Calculated properties

Within PBEsol ΔSCF on r²SCAN+rVV10 geometries, a surface Co atom (bonded to H and 9 Co, and to Si of the adsorbate; 0.1 Å above the adsorbate-free surface's top heavy atom) beside reacted SiHMe3 (split into C3H9Si (on Co) and H (on Co)) on bare Co(0001) (coverage 1.19 per nm²) (remark: its lab check passed, but had no case like this; other products may be lower; about the mean of a spin-split line) is found to have a Co 2p3/2 chemical shift referenced to the substrate's own Co 2p3/2 line of -0.20 eV.
Within RPBE//rev-vdW-DF2, Si-terminated C49-TiSi2(021) (unit cell with a < c < b) with an adsorbed layer of NH2 (simulation cell of 1.36 nm² in the surface plane) (remark: not checked against measurements; the surface itself rearranges; lies above a mixture of thinner and denser layers in rev-vdW-DF2) is found to have an E_form per adsorbate (mean, 8.8 nm⁻², reference states NH3(g), H2(g)) of -0.19 eV.
Within transition-state theory on optB88-vdW//r²SCAN+rVV10 (no better than guessing on published processes), the initial uptake of HfI4 after the inhibitor acetylacetone (enol) (100 Pa; a layer with a one-molecule gap in each cell wherever it stays) on bare W(110) versus amorphous Si3N4 with surface densities of 4.3 nm⁻² NH2 and 4.3 nm⁻² NH (precursor supplied at 10 Pa) (remark: r2SCAN+rVV10 missed its lab check on sticking probabilities; first steps on ideal surfaces, not a film's selectivity; one patch of a glass that a learned potential made; the slab has a lower form; this approach missed its lab check on selectivity; uptake on Si3N4 may be too high; uptake on W(110) may be too high) is found to have a log10 of the uptake rate ratio of W(110) to Si3N4 at 150 °C of 0.0.
the (221)[1-10] STGB in rutile SnO2 was studied in r2SCAN, where its distance from the centre of the largest interstitial void to the nearest atomic nucleus equals 2.37 angstrom.
The band of the less bonded N-H stretch of hydrogen-bonded NH2 bonded to Al (3 modes per cell) on AlN(0001) with 0.75 ML NH2 and 0.25 ML NH3 on the top-layer Al atoms (lateral cell size 1.0 nm²) was studied in PBEsol (remark: not checked against measurements; the slab has an unscreened polarization field), where its out-of-plane IR intensity per cell equals 0.0 km/mol.
the dipolar dissociation (DD) channel e⁻ + TaO(NH2)3 → [NH2]⁻ + [TaO(NH2)2]⁺ + e⁻ (gas phase) was studied in B2GP-PLYP-D3(BJ)//ωB97X-D3(BJ) (remark: not checked against measurements), where its thermochemical reaction threshold ΔE(0 K) equals 10.84 eV.
the gas-phase reaction VCl4 → VCl3 + Cl was studied in CCSD(T)//PBE0-D3(BJ) (remark: the program warned about an electronic state), where its BDE at 298 K equals 312.9 kJ mol⁻¹.
Within PBEsol + Boltzmann transport, bcc Mo(110) under a thin melt-quenched Ta layer (layer loading 28 atoms per square nanometre, mean of 2 model structures, 112 Å² cell in plane) (remark: the same calculation in r2SCAN missed its lab check; a learned potential made the layer; so thin a layer can crystallize, which makes the result depend on the cell; the samples are probably one ordered structure) is found to have a diffuse scattering fraction 1 - p (0 for specular scattering) of 0.076, a one surface's contribution to (ρ − ρ0)d in a thick film, averaged over all current directions of 0.78 μΩ cm nm, an excess resistivity × film thickness per surface, thick-film limit, for current flow along [001] of 0.84 μΩ cm nm and an excess resistivity × film thickness per surface, thick-film limit, for current flow along [1-10] of 0.71 μΩ cm nm.
the Ni(CO)_ads → Ni_ads + CO_ads step on the Al/Ni-terminated NiAl(110) surface was studied in RPBE//rev-vdW-DF2 (remark: this method puts whole depositions too far uphill), where its reaction energy relative to isolated adsorbed species, without coadsorbate interactions equals 0.55 eV.
Within LAK + Boltzmann transport with a constant mean free path, MgGa2 [P6_3/mmc, #194] (cell and coordinates from the r²SCAN meta-GGA) (remark: the same calculation in r2SCAN missed its lab check) is found to have an apparent Hall density at T = 295 K based on the magnitude of the average RH of 1.41 ×10²² cm⁻³ and a μ_Hall/ℓ (T = 295 K, MFP ℓ in nm) of 2.53 cm² V⁻¹ s⁻¹.
Within r²SCAN-D4/SMD//B3LYP-D4 with no outer waters and a literature proton hydration energy, [Sb(H2PO4)(OH)2(H2O)2] = [Sb(HPO4)(OH)2(H2O)]⁻ + H2O + H⁺ in water (ligand, in any protonation state: phosphate) (remark: the same calculation in ωB97M-V/SMD missed its lab check; the method's mean absolute error on like measurements is 4.0 log units) is found to have a −log₁₀ Ka (T = 25 °C) of 3.9.
Sn-doped polar orthorhombic (Pca2_1) HfO2 with Sn on 6.25% of the cation sites and uncompensated vacancies on 1.56% of the O sites (stress-free, one Hf30Sn2O63 SQS, homogeneous ferroelectric reversal along the tetragonal-mediated path) was studied in r²SCAN+rVV10 (remark: the tetragonal structure is distorted), where its mean anion displacement relative to the cations equals 0.519 angstrom and its path-averaged Z* per anion equals -1.99 e.
polar orthorhombic ZrO2 (space group 29) with a cation-site Ce fraction of 6.25% (Zr30Ce2O64 SQS (one configuration), (111) film strained biaxially by -2%, collective polarization reversal, anions crossing the cation planes, Pbcm-mediated) was studied in r²SCAN+rVV10, where its mean anion displacement relative to the cations equals 0.683 angstrom and its path-averaged Z* per anion equals -2.03 e.
An O atom (neighbours Ga at 1.83 Å (which has 4 O), Ga at 1.84 Å (4 O), Zn at 1.99 Å (4 O)) in low-density amorphous InGaZnO4 (4.75 g/cm³) (quenched structure 1, no defects, broadening of 1 eV, energy axis shifted so the ZnO peak matches experiment) was studied in r²SCAN with a full core hole (remark: such values missed their lab check; a learned potential made the glass), where its O K-edge absorption onset at a cross section of 0.25 Mb equals 532.58 eV, its E_centroid (O K-edge XAS, 528–548 eV) equals 538.74 eV, its O K-edge NEXAFS peak position (1st of 2) equals 534.8 eV and its absorption peak position E_peak at the O K edge (peak 2 of 2) equals 544.9 eV.
Within r2SCAN, the 13 O atoms (those within 4 Å of the defect) at interstitial H (charge -1; as H on metal; nearest metals In at 1.7 Å, Zn at 1.9 Å, Ga at 2.3 Å, Ga at 2.9 Å and In at 3.3 Å) in In-Ga-Zn oxide (amorphous, 1:3:2 metal atomic ratio) (remark: not checked against measurements; a learned potential made the glass; usually not the lowest form at this charge; without the cell's charged background, about 0.2 eV higher per unit of positive charge) is found to have an initial-state contribution to the mean oxygen 1s binding-energy shift from the same atoms in the absence of the defect of -0.14 eV.
W on In's site in bixbyite In2O3 [Ia-3] (charge +3, on the In site with 6 O at 2.13 to 2.23 Å, atom: O with 1 W at 1.88 Å and 3 In at 2.32 to 2.43 Å, 1.9 Å from the defect) was studied in PBEsol ΔSCF on r²SCAN geometries (remark: such values missed their lab check), where its ΔEB(O 1s) relative to the perfect crystal equals 1.84 eV.
Within CCSD(T)//PBE0-D3(BJ), the gas-phase reaction AsH2(CF3) → AsH2 + CF3 is found to have a BDE at 298 K of 265.2 kJ mol⁻¹.
dissociation of adsorbed SiBr2Cl into SiBr2* and Cl* on Si-terminated Mo5Si3(110) was studied in harmonic transition-state theory on r²SCAN+rVV10//rev-vdW-DF2 (remark: the same calculation in rev-vdW-DF2 missed its lab check on barriers; further bonds break past the saddle), where its log10 of the forward rate coefficient in s⁻¹ at 200 °C equals 8.3, its log10 of the forward rate coefficient in s⁻¹ at 300 °C equals 9.1, its log10 of the forward rate coefficient in s⁻¹ at 400 °C equals 9.6 and its log10 of the reverse rate constant in s⁻¹ at 300 °C, per site at unit coverages equals 0.9.
gaseous WO2(OiPr)2 (name: diisopropoxodioxotungsten) was studied in binary-encounter-Bethe (BEB) theory on Hartree-Fock orbitals with an ωB97M-V threshold (remark: not checked against measurements; Hartree-Fock's electronic state may differ from DFT's), where its total cross section for ionization by electron impact at 12 eV equals 0.280 Å², its total cross section for ionization by electron impact at 15 eV equals 1.43 Å², its total cross section for ionization by electron impact at 20 eV equals 6.09 Å², its total cross section for ionization by electron impact at 30 eV equals 14.0 Å², its total cross section for ionization by electron impact at 50 eV equals 21.4 Å² and its total cross section for ionization by electron impact at 70 eV equals 23.7 Å².
Cr_Sc at the (111) CTB in scandium trialuminide [Pm-3m, #221] was studied in r2SCAN, where its local magnetic moment on Cr in the site adjacent to the fault plane equals 3.17 Bohr magnetons and its magnetic moment of Cr far from the fault equals 3.12 Bohr magnetons.
Within r²SCAN-D4//ωB97X-D3(BJ), the gas-phase dissociative ionization e⁻ + Mo(EtCp)(CO)2(NO) → Mo(EtCp)(CO)2⁺ (rearranged) + NO + 2 e⁻ (remark: not checked against measurements; a ground state's spin is unsure) is found to have a thermochemical reaction threshold ΔE(0 K) of 10.60 eV.
Within optB88-vdW//rev-vdW-DF2, dissociation of adsorbed AlHI2 into AlHI* and I* on Al-terminated θ-CuAl2(001) (remark: this method puts whole depositions too far uphill) is found to have a reaction energy relative to isolated adsorbed species, without coadsorbate interactions of 0.09 eV.
the surface formed by adsorbing HF on bare GaAs(110) at an areal density of 8.9 nm⁻² (lateral cell area of 1.35 nm²) was studied in rev-vdW-DF2//r²SCAN+rVV10 (remark: r2SCAN+rVV10 missed its lab check on level shifts), where its surface-modification-induced change in vacuum level relative to the electrostatic potential at the slab center equals 1.05 eV.
The metal atom (of those within 4 Å) whose 1s level changes most at an O vacancy (charge +2) in Ga2O3 with an amorphous structure was studied in LAK on r²SCAN geometries (remark: such values missed their lab check; a learned potential made the glass; some sites aren't minima in HSE06; some sites include a lasting rearrangement of the glass), where its average magnitude of C_Q(⁷¹Ga) over 16 such Ga sites equals 27.6 MHz, its absolute ⁷¹Ga C_Q (lowest of 16 sites where that metal is Ga) equals 9.6 MHz, its maximum absolute ⁷¹Ga quadrupolar coupling constant C_Q among 16 sites where that atom is Ga equals 53.4 MHz, its standard deviation (1σ) of the magnitude of the ⁷¹Ga quadrupolar coupling constant C_Q over 16 sites where that atom is Ga equals 13.1 MHz, its size of the quadrupole coupling C_Q of ⁷¹Ga (mean over the 12 sites where it's bonded to 4 O) equals 30.4 MHz and its size of the quadrupole coupling C_Q of ⁷¹Ga (mean over the 3 sites where it's bonded to 5 O) equals 17.0 MHz.
Within transition-state theory on r²SCAN+rVV10, the reaction Si-N + H2O → Si-OH + H-N of one molecule with one Si-N bond in hydrogenated amorphous silicon nitride (SiN:H) with 20% H (modelled as Si44N62H26) (at one 1.79 Å bond picked for a low transition state and for a low product, with the attacked Si bonded to 1 H and 3 N, and the leaving N to 1 H and 2 Si at angles of 109° and 136° to the bond) (remark: not checked against measurements; the glass is a bond-switching model; no tunnelling or back reaction) is found to have a log₁₀ A (pre-exponential factor A in s⁻¹, with zero-point correction, 25 °C) of 13.5, a log10(k/s⁻¹) at 400 °C, with the molecule already next to the bond of 8.0, a log₁₀ A (pre-exponential factor A in s⁻¹, with zero-point correction, 400 °C) of 12.8, a log10(k/s⁻¹) at 900 °C, with the molecule already next to the bond of 9.8 and a log₁₀ A (pre-exponential factor A in s⁻¹, with zero-point correction, 900 °C) of 12.6.
Within ωB97M-V with measured sublimation enthalpies, the reaction Ru(EtCp)2(g) + 28 H2O(g) → Ru(s) + 14 CO2(g) + 37 H2(g) (remark: this method missed its lab check) is found to have an enthalpy of reaction at 298 K of 12.63 eV.
Within RPBE at r²SCAN's lattice, an O vacancy adjacent to B substituting for Mg in magnesium oxide [Fm-3m, #225] (charge +3, Cs symmetry, local vibrational mode: the 3rd highest of 4, mostly of atoms other than the defect's B) (remark: its lab check passed, but had no case like this) is found to have an ω_harm of 847 cm⁻¹.
Within transition-state theory on rev-vdW-DF2//r²SCAN+rVV10, HfCl4 adsorbed on a full inhibitor layer of butanethiol (bound by BuSH → C4H9S* + H*; 0.7 per nm²) on dehydrated surface of amorphous SiO2 bearing strained, exposed Si centers and 1.4 free OH groups per square nanometer (surface cell area 1.45 nm², p = 10 Pa) (remark: not checked against measurements; one patch of a glass that a learned potential made; the slab has a lower form; with estimated vibrations) is found to have a log10 θ_mol,eq (fractional, non-reactive) at 250 °C of -5.8.
An In atom (with a share of the trapped electrons; neighbours O at 2.11, 2.13, 2.23, 2.31 and 2.38 Å; nearest metal Ga at 2.78 Å; 1.95 Å from the defect) at an O vacancy (charge 0; the missing O was bonded to 2 In and 1 Ga; nearest metals Ga at 1.6 Å, In at 2.0 Å, In at 2.6 Å, In at 2.9 Å and In at 3.7 Å) in amorphous indium-gallium oxide (3:1 In:Ga) was studied in LAK on r²SCAN geometries (remark: such values missed their lab check, which had only other elements; a learned potential made the glass), where its ¹¹⁵In NMR quadrupolar coupling parameter C_Q equals 266 MHz and its η (EFG) equals 0.48.
the aqueous conversion of [Cu(NH3)4(H2O)2]²⁺ (octahedral, doublet) to [Cu(NH3)4]²⁺ (square planar, doublet) (equation balanced using liquid H2O) was studied in ωB97M-V/SMD//B3LYP-D4 with no outer waters (remark: not checked against measurements), where its ΔG° at 25 °C equals 2.1 kJ mol⁻¹.
Within rev-vdW-DF2 with HSE06 band edges, Sn on La's site in rhombohedral LaAlO3 [R-3c] (with the pure elements as reservoirs) (remark: not checked against measurements) is found to have a defect formation energy at mid-gap of 6.53 eV and a most stable charge state with the Fermi level at midgap of -1 e.
MeNH2 adsorbed on Si(100)-(2×1), with one Cl on each dimer atom (undissociated, 0.85 molecules/nm²) was studied in HSE06-D3//r²SCAN+rVV10 (remark: not checked against measurements), where its energy of adsorption, negative when adsorption is favorable equals -0.39 eV.